Simulation summary

Task: estimate the RPBE//r2SCAN+rVV10 result for the ligand transfer F* + HCl → Cl* + HF, which hands Cl to a top Si atom (originally bonded to 3 N and 1 F) on (0001) surface of β-Si$_3$N$_4$ covered with 6.0 F/nm² and 6.0 NH/nm² (cell area 1.50 nm²) (remark: not checked against measurements).
Answer: E$_{ads}$ before reaction (negative = bound) 0.09 eV, energy change of reaction, separated reactants to products after desorption 0.70 eV, energy change from the separated reactants to the products as adsorbed, desorption not included 0.77 eV and desorption energy of the product molecule -0.08 eV

Task: estimate the HSE06 on r2SCAN geometries result for an O atom (neighbours Ga at 1.80 Å (which has 4 O), In at 2.13 Å (5 O), In at 2.15 Å (5 O); 3.21 Å from the defect) at an O vacancy (charge +1; the missing O was bonded to 3 In and 1 Zn; nearest metals Zn at 1.8 Å, In at 2.1 Å, In at 2.2 Å, In at 2.8 Å and Zn at 3.0 Å) in In-Ga-Zn oxide (amorphous, 5:1:3 metal atomic ratio) (remark: a learned potential made the glass; it may ionize in a larger cell; this form is never the stable one in HSE06).
Answer: integrated s spin density within the atom's PAW sphere 0.008 electrons and p-orbital spin population in the atom's PAW sphere 0.028 electrons

Q: What does transition-state theory on r2SCAN+rVV10 give for dicarbonyl(cyclopentadienyl)(ethyl)ruthenium adsorbed on a full inhibitor layer of bis(dimethylamino)dimethylsilane (bound by SiMe2(NMe2)2 + H* → SiC4H12N* + C2H7N; 0.7 per nm²) on methyl-functionalized amorphous SiO$_2$ (model of SiOCH) with 2.8 Si-CH$_3$/nm² and 1.4 OH/nm² (supercell area of 1.45 nm²) (remark: not checked against measurements; one patch of a glass that a learned potential made; the slab may have a lower form; with estimated vibrations)?
A: The Arrhenius desorption activation energy of the intact molecule at 250 °C is 0.54 eV, the log10 of the prefactor of molecular desorption in s⁻¹ at 250 °C is 17.9, the log10[k$_{des}$,mol (s⁻¹)] at 150 °C is 11.4 and the log10[k$_{des}$,mol (s⁻¹)] at 250 °C is 12.7.

Task: estimate the rev-vdW-DF2 result for an ordered monolayer of the alkyne C14H26 (R-C≡CH → RCC* + ½ H2, R = dodecyl) on adsorbate-free Co(0001) surface (packing density 5.44 molecules/nm², 2 per supercell) (remark: this kind of calculation missed its lab check; such changes were mostly too negative).
Answer: change in work function after coating (Δφ) -1.46 eV